First-principles data

crystal	case	method	remark	vibrational frequency of Cl in the fixed host (lowest of three modes) [cm⁻¹]	vibrational frequency of Cl in the fixed host (middle of three modes) [cm⁻¹]	vibrational frequency of Cl in the fixed host (highest of three modes) [cm⁻¹]
additional Cl atom in a-Ta₄N₅	in one cell, at the most stable site, with nearby atoms Ta 2.48, Ta 2.54, Ta 2.59, Ta 2.64, Ta 2.67, N 2.76, N 2.81 Å away	r²SCAN	a most stable site has a host atom moved to another place, and a lower one may have been missed; a learned potential made the glass	242	269	336